First-principles data

- gas-phase dissociative ionization e⁻ + MeNO2 → CH2NO2 + H⁺ + 2 e⁻, parent molecule: nitromethane: B2GP-PLYP-D3(BJ)//ωB97X-D3(BJ) (remark: this method's mean absolute error is over its lab check's limit) 0 K thermochemical threshold energy 17.79 eV
- tetragonal (P42/nmc) ZrO2 with Cd on 6.25% of the cation sites and compensating vacancies on 3.12% of the O sites, stress-free, one quasi-random Zr30Cd2O62 cell: DFT-PBEsol (remark: the same calculation in r2SCAN+rVV10 missed its lab check) average clamped static dielectric constant 47.1, smallest principal component of the clamped static dielectric tensor 23.5, second-largest principal static permittivity at constant strain 54.4, largest principal static dielectric constant at fixed strain 63.4
- reaction O2* → 2 O* on Ru(0001) precovered with 1.3 dmbd per nm², 1.59 nm² cell, dmbd: 2,3-dimethylbutadiene: RPBE//rev-vdW-DF2 (remark: any barrier to entering the layer is left out) apparent activation energy relative to the gas-phase reactant -1.49 eV
- zinc blende AlAs in F-43m, tellurium-for-arsenic substitution, chemical potentials referenced to the elemental phases: DFT-HSE06 (remark: not checked against measurements) E_form (EF at midgap) 0.38 eV, favored charge state for the Fermi level at the gap center 1 e, ΔEf(q = +1) with the Fermi energy at the VBM -0.67 eV
- SiO2(0001) (α-quartz, 9.7 geminal silanols/nm²), surface Si atom (bonded to 3 O, and to O of the adsorbate; 1.0 Å below the adsorbate-free surface's top heavy atom) beside reacted atomic O (turned into HO2 (with OH from the slab, on Si)), coverage 0.70 × 10¹⁴ cm⁻²: r2SCAN ΔSCF on r2SCAN+rVV10 geometries (remark: its lab check passed, but had no case like this; other products may be lower) silicon 2p3/2 ionisation energy referred to the adsorbate-free surface's vacuum level after calibration against a single measured line 108.63 eV, Si 2p3/2 CLS relative to the substrate component -0.06 eV, Si 2p3/2 XPS shift due to initial-state effects, measured from the substrate's own peak -0.18 eV, Si 2p3/2 XPS shift due to final-state effects, measured from the substrate's own peak 0.12 eV
- first transition state in the aqueous cleavage of the Sb-O bond of Sb(OH)2-OSb(OH)2 (a cluster model of the native oxide of a III-V compound of Sb) by H3PO4, 3 further explicit waters, etchant at 1 mol/L, associative path; at this point: Sb-O forms and H transfer: B3LYP-D4/C-PCM internuclear distance of the scissile Sb–O bond to the leaving group 2.069 Å, abs(ν_imag) 549 cm-1, internuclear distance of the nascent Sb–O bond 2.644 Å, angle θ between the incipient bond and the bond to the leaving group (LG) 84 degrees
- the reaction CN* → C* + N* on Si-terminated Mo3Si(110): rev-vdW-DF2 (remark: the barrier may be too low, as DFT didn't follow the whole path) C–N distance in the transition state, breaking bond 2.17 Å, magnitude of the TS imaginary frequency with the slab atoms held fixed 201 cm-1, q_ads(TS), net Bader charge -2.76 e, change in forward activation energy on including zero-point energy -0.04 eV
- gas-phase reaction Mo(MeCp)(CO)(NO) + Si(NH2)4 → MoH(NHSi(NH2)3)(MeCp)(CO)(NO), second reactant: a molecular model of an amino group; surface modeled: silicon nitride: ωB97X-D3(BJ) H···N distance for the cleaved bond in the product 3.53 Å, H–N Mayer bond order in the product (broken bond) 0.00, distance between the newly bonded Mo and H atoms in the product 1.69 Å, Mayer bond order of the new Mo-H bond in the product 0.77, distance between the newly bonded Mo and N atoms in the product 2.09 Å, Mayer bond order of the new Mo-N bond in the product 0.81
- an O vacancy in amorphous In-Zn oxide (In:Zn = 1:2), 156-atom sample no. 4, Fermi level at the conduction band minimum, against ½O2: DFT-r2SCAN (remark: a learned potential made the glass; not checked against measurements) E_form (q = +2, most stable site) 1.34 eV, E_form (q = 0, most stable site) 2.73 eV
- initially bare Ge(100), with buckled dimers (p(2×2)), after adsorbing 0.8 O per nm², reaction O(g) → O(surface), 1.28 nm² cell: RPBE//r2SCAN+rVV10 (remark: r2SCAN+rVV10 missed its lab check on metals; a rebuilt layer, which a real surface needn't reach) coverage-averaged reaction energy, 0 → this coverage -4.96 eV
- dissociative electron ionization of gaseous SnH2(SiH3) to SnH2⁺ (as an ion–neutral complex), SiH3 and 2 electrons: CCSD(T)//ωB97X-D3(BJ) (remark: not checked against measurements) 0 K thermochemical threshold energy 9.45 eV
- Si surface vacancy on B20 RhSi(111) (Si-terminated), lowest-energy termination, no surface reconstruction: DFT-PBEsol (remark: the same calculation in r2SCAN missed its lab check on pure metals' adatoms; this ideal face wouldn't be stable in equilibrium) migration energy Em 1.16 eV, E_f + Em, stoichiometric, 300 °C 1.63 eV
- rutile GeO2 in P4_2/mnm, arsenic-hydrogen pair (As_Ge–H_i), energetically preferred configuration in each charge state: DD-r2SCAN (remark: the pair may not be bound; not checked against measurements) E(0/2+) - E_VBM 3.91 eV, pressure coefficient of ε(+2/0) − EV 30 meV/GPa, pressure coefficient of the (+2/0) transition level relative to the conduction band, as depth below the CBM 22 meV/GPa
- Hf0.5Zr0.5O2 (polar orthorhombic, No. 29) doped with Gd and Nb on 12.5% and 12.5% of the cation sites respectively, zero external stress, random alloy modelled by one Hf12Zr12Gd4Nb4O64 SQS: r2SCAN+rVV10 average Bader charge of Gd 2.20 e, average Bader charge of Hf 2.73 e, average Bader charge of Zr 2.69 e, average Bader charge of Nb 2.87 e, average Bader charge of O -1.33 e
- single V atom on freestanding 1H-MoSe2 monolayer with one Se vacancy in the top Se layer, as adsorbed, incident from above: r2SCAN+rVV10 (remark: this method missed its lab check) height above the mid-plane of the sheet 1.87 Å
- NNb2 in P-31m, nickel diffusion via vacancies, substituting for Nb, as a complex with a vacant Nb site: PBEsol on r2SCAN geometries (remark: not checked against measurements) Eb(solute–vacancy), with Eb > 0 for attraction 0.40 eV
- fluorinated bixbyite Y2O3(111) with 3.1 F/nm², reaction Y* + 3 F* + Hacac(g) → Y vacancy + YF2(acac)(g) + HF(g) at a top Y atom (originally bonded to 3 O and 3 F), simulation cell with a 1.94 nm² cross-section parallel to the surface: HSE06-D3(BJ)//r2SCAN+rVV10 (remark: r2SCAN+rVV10 missed its lab check on which materials etch) overall energy of reaction per atom etched 7.68 eV
- one Li atom on free-standing monolayer 1H-WS2 with one W vacancy: RPBE on r2SCAN+rVV10 geometries (remark: the same calculation in r2SCAN+rVV10 missed its lab check) E_sheet + E_free atom − E_sheet+atom at the most stable site 3.86 eV, ΔETS for atom permeation, referenced to the gas-phase atom -3.11 eV, lowest-energy-site energy with respect to an adatom on the pristine monolayer -2.92 eV, energy of the penetration transition state referenced to the adatom on the pristine sheet -2.16 eV
- gas-phase LaCl3⁺ production via e⁻ + LaCl3(NH3) → LaCl3⁺ + NH3 + 2e⁻: ωB97M-V//ωB97X-D3(BJ) (remark: not checked against measurements) 0 K thermochemical threshold energy 11.36 eV
- wurtzite ZnO in P63mc, Hg on Zn's site, charge 0, atom: O with 3 Zn at 1.96 Å and 1 Hg at 2.24 Å, 2.2 Å from the defect: DFT-r2SCAN ground-state q_Bader(O) -1.20 e, O Bader charge variation ΔQ with respect to the perfect lattice 0.07 e
- wz-AlN:Zn,Hf with 16.7% Zn and 16.7% Hf as percentages of all cation sites, (0001)-oriented film at -1% biaxial strain, single Al32Zn8Hf8N48 special quasirandom structure: DFT-r2SCAN (remark: not checked against measurements) longitudinal sound velocity v33^D 7.69 km s⁻¹
- CN-covered Rh(211), 1.07 nm² of surface per periodic cell: rev-vdW-DF2 average formation energy per adsorbate at a coverage of 9.4 nm⁻², relative to gas-phase CH4, NH3 and H2 2.26 eV, average formation energy per adsorbate at a coverage of 10.3 nm⁻², relative to gas-phase CH4, NH3 and H2 2.35 eV, average formation energy per adsorbate at a coverage of 11.2 nm⁻², relative to gas-phase CH4, NH3 and H2 2.54 eV
- amorphous MoO3 with 4.1 OH per nm² (a model of molybdenum's native oxide), reaction MoCl5 → MoCl4* + Cl* at a full inhibitor layer of butanethiol (bound by BuSH + OH* → C4H9S* + H2O; 4.1 per nm²), less one molecule per cell,, 1.46 nm² cell, gas at 10 Pa: transition-state theory on rev-vdW-DF2//r2SCAN+rVV10 (remark: not checked against measurements; a structure isn't fully relaxed; from a constrained structure, not a true saddle; may be too low, as electrons probably enter the slab's coarsely sampled conduction band; one patch of a glass that a learned potential made; with estimated vibrations) log10 of the rate constant from the adsorbed state in s⁻¹ at 400 °C 7.6
- amorphous gallium zinc oxide (Ga:Zn = 5:1 in atomic ratio) with interstitial hydrogen, -1 charge, hydroxyl H on an O linked to Ga at 1.94, 2.03 Å and Zn at 2.10 Å, next O at 1.48 Å from H: DFT-r2SCAN (remark: a learned potential made the glass; this method's wavenumbers just missed their lab check) calculated harmonic O-H stretch frequency 2633 cm-1, O-H bond length 1.019 Å, Bader atomic charge of H 0.64 e
- electron-induced dipolar dissociation of gaseous MoH2 into H⁻ and MoH⁺: ωB97M-V//ωB97X-D3(BJ) (remark: not checked against measurements) 0 K thermochemical threshold energy 9.16 eV
- exchange reaction BBr3(g) + Zn(C2H5)2(g) → BBr2CH2CH3(g) + Zn(C2H5)Br(g): PBE0-D3(BJ)//ωB97X-D3(BJ) (remark: not checked against measurements) enthalpy of activation at 298 K (singlet pathway, from separated reactants) 2.8 kJ mol⁻¹
- GaN in P6_3mc, wurtzite phase, tensile loading in the [2-1-10] direction under 4 GPa constant confining pressure, remaining stresses relaxed, stress and strain measured from the hydrostatically compressed state: DFT-r2SCAN strain enthalpy at 1% tensile strain 1.0 meV/atom, strain enthalpy at 2.5% tensile strain 6.3 meV/atom, strain enthalpy at 5% tensile strain 24.5 meV/atom, strain enthalpy at 7.5% tensile strain 53.1 meV/atom, strain enthalpy at 10% tensile strain 90.5 meV/atom, strain enthalpy at 12.5% tensile strain 135.2 meV/atom
- Si–C bond oxidation by H2O2 in aqueous solution for the SiF3-CH3 cluster model of low-k organosilicate glass, reactants plus 3 explicit H2O, etchant conc. 1 M, multistep oxidative route: DLPNO-CCSD(T)/CBS//B3LYP-D4 plus ωB97M-V/SMD solvation (remark: this method missed its lab check) Gibbs free energy barrier at 25 °C (largest rise from the reactants or any preceding minimum) 135.4 kJ mol⁻¹, log10 of the Eyring rate constant per bond (s⁻¹) at 25 °C and 1 M etchant -10.9
- SiCl2I adsorbed on Si-terminated HfSi(210) (axes b < c < a): optB88-vdW//rev-vdW-DF2 (remark: the same calculation in rev-vdW-DF2 missed its lab check) E_form using HCl, SiH4, HI and H2 gases as references -4.56 eV
- a-SiO2/a-InGaZnO4 stack, O atom (bonded to 2 In at 1.97 to 2.01 Å and 1 Zn at 1.98 Å; 3.7 Å from the defect's centre; 1.0 Å into the amorphous InGaZnO4 from the interface) at an O vacancy with added H (charge +2; spin moment 1 μB; 1.4 Å into the amorphous InGaZnO4 from the interface) in a stack: PBEsol ΔSCF on HSE06 geometries (remark: atoms' shifts narrowly missed their lab check; one small model of the interface; includes a wider rearrangement of the stack; atoms move off their sites; the passivant doesn't stay bonded at the defect) O 1s binding energy shift due to initial-state effects, relative to the line averaged over the interior of the amorphous InGaZnO4 before the defect is introduced 0.00 eV, O 1s CLS, screening part (ref. mean line inside defect-free a-InGaZnO4) 0.17 eV
- Cu/1H-MoSe2 free-standing monolayer with a four-Se vacancy cluster made of two adjacent empty columns (one Cu atom): rev-vdW-DF2 on r2SCAN+rVV10 geometries (remark: the same calculation in r2SCAN+rVV10 missed its lab check) E_sheet + E_free atom − E_sheet+atom at the most stable site 3.02 eV, ΔETS for atom permeation, referenced to the gas-phase atom -1.92 eV, lowest-energy-site energy with respect to an adatom on the pristine monolayer -1.80 eV, energy of the penetration transition state referenced to the adatom on the pristine sheet -0.70 eV
- the gas-phase dissociation Sb(SH)3 → Sb(SH)2 + SH: B2GP-PLYP-D3(BJ)//ωB97X-D3(BJ) (remark: not checked against measurements) energy required to break the bond at T = 0 K 2.52 eV